Simulation summary

| crystal | symmetry | method | result |
|---|---|---|---|
| Sr4Li4Sb3As | Pm | r2SCAN+rVV10 | ρ 4.33 g/cc; energy above the convex hull of competing phases 12 meV per atom; cohesive energy per atom 3.28 eV per atom |
| IrBiKO6 | Imm2 | r²SCAN | magnetic moment 0.0 Bohr magnetons per atom |